Simulation summary

Within DFT (PBEsol), RbMg4PAs2 [P4/mmm] (remark: doubtful) is found to have a me* of 0.37 mₑ.
rock-salt SrO [Fm-3m] (-1.6% equibiaxial strain in (001)) was studied in DD-r²SCANH, where its calculated energy band gap equals 6.0 eV. When unstrained SrO (Fm-3m) is measured, the band gap is 5.8 eV.
Hf2TiRh9 [P-3m1] was studied in r²SCAN+SOC, where its mean density of states in a window of roughly ±0.4 eV centred on EF equals 0.848 states/eV per atom.
MgHf2Ti [P4/mmm] was studied in HISS+SOC, where its frequency of the lowest Γ-point optical mode (negative values denote imaginary frequencies) equals 83.04 cm^-1.
Ra2LaSbO6 [R-3] (-1.5% uniaxial strain along [11-20]) was studied in DFT (r2SCAN) (remark: doubtful), where its cell volume per atom equals 17 Å^3/atom.
AlSiP [P3m1] (under uniaxial strain of -1.5% in the [0001] direction) was studied in hybrid DFT (HSE06), where its calculated min. direct gap equals 2.595 eV.
SnO2 [Ama2] was studied in hybrid DFT (HSE06), where its calculated energy band gap equals 4.0 eV. Measurements on SnO2 (P42/mnm) find a band gap of 3.5 eV (approximate).
LiScTe2 [P-3m1] was studied in DFT (PBEsol) (remark: doubtful), where its relative permittivity εr (electronic contribution, averaged over directions) equals 12.77 and its directionally averaged long-wavelength refractive index equals 3.573.
LiPS [P2_1/m] was studied in optPBE-vdW, where its cell volume per atom equals 19 Å^3/atom.
CoNi3 [R-3m] (ε_biax = +2.4% in the (0001) plane, all other strains zero) was studied in DFT (r2SCAN), where its net spin moment equals 1.0 μB/atom. In the lab, unstrained Co0.25Ni0.75 (alloy, fcc, Fm-3m) shows a saturation moment per atom of 0.876 μB (298 K).
SrCa2LaRu [P4/mmm] was studied in DFT (PBEsol), where its ρλ perpendicular to the c-axis equals 23.50 10⁻¹⁶ Ω m², its ρλ figure of merit for c-axis transport equals 23.08 10⁻¹⁶ Ω m², its ν_VRH equals 0.276, its isotropic aggregate VP equals 3.799 km s⁻¹, its aggregate shear-wave velocity VS equals 2.115 km s⁻¹ and its Debye temperature from elastic constants equals 215.3 K.
Within vdW-DF3-opt1, CsMg4PAs2 [P4/mmm] (ε_biax = +2% in the (100) plane, all other strains zero) is found to have a calculated min. direct gap of 1.349 eV.
Mg4STe2Se [Pm] was studied in SevenNet-l3i5 (machine-learned potential), where its formation enthalpy equals -1.1 eV/atom.
Within WC, ordered Ga2Se0.5S1.5Te [Cm] (remark: doubtful: it includes the strain energy of another functional's geometry) is found to have a formation enthalpy of -0.5 eV/atom.
Within r²SCAN+rVV10, Pb2ZnO2Cl2 [C2/m] is found to have a mean interatomic distance between chlorine and its 2 nearest neighbouring atoms of 2.685 Å.
Ag4Co [I4/m] was studied in hybrid DFT (HSE06), where its formation enthalpy equals 0.1 eV/atom.
Within hybrid DFT (HSE06), WV2 [Fd-3m] (on the lattice of TaV2) is found to have a calculated energy band gap of 0.0 eV.
Hf4AlSiC2 [P-6m2] was studied in rSCAN, where its cell volume per atom equals 16 Å^3/atom.
LaAl2LuO6 [P3m1] was studied in mTASK, where its calculated energy band gap equals 4.9 eV.
Within DFT-LDA, Ag2BiGaTe4 [I-4] is found to have a cell volume per atom of 32 Å^3/atom.
LiTiRhPb [F-43m] (on the lattice of LiZrRhPb) was studied in BLYP (remark: doubtful), where its static εr equals 56.
W2Re [Cmmm] was studied in DFT (r2SCAN), where its formation enthalpy equals 0.0 eV/atom.
Within PET-MAD-S 1.6+D3(BJ) (machine-learned potential), ZnN6 [P2_1/c] (+2% equibiaxial strain in (001)) (remark: without LO-TO splitting) is found to have a highest optical phonon frequency at Γ of 2246 cm^-1.
Within DFT (PBEsol), InO [I4/mmm] is found to have a cell volume per atom of 18 Å^3/atom.
Within DFT (PBEsol), ordered InTe0.5Se0.5 [P4mm] is found to have a ρ(300 K) of 34 micro-ohm cm.
Within vdW-DF3-opt2, Si3GeSn2 [P3m1] is found to have a cell volume per atom of 25 Å^3/atom.
Within rVV10, ScInO2ClBr [Pmm2] is found to have a highest Γ-point phonon frequency of the simulation cell of 584.5 cm^-1 and a mixing enthalpy with respect to Pmm2 Sc2O2ClBr and Pmm2 In2O2ClBr of 39.46 meV atom⁻¹.
TiMoGe4 [Cmmm] was studied in DFT (PBEsol), where its electron-phonon interaction constant lambda equals 0.319 and its mean free path of electrons at 300 K equals 8.552 nm.
CaAlGaPo4 [I222] was studied in HISS, where its frequency of the lowest Γ-point optical mode (negative values denote imaginary frequencies) equals 34.18 cm^-1.
Within HSE12s, YNi2GeP [I4mm] is found to have a calculated energy band gap of 0.0 eV.
Within EAM (force field), Ti3W2Al [P4/mmm] (remark: doubtful: it relaxed to a cell whose proportions differ from the given one's by over 8%) is found to have a cell volume per atom of 17 Å^3/atom.
Al2MoVN4 [P3m1] was studied in hybrid DFT (HSE06), where its calculated energy band gap equals 0.0 eV.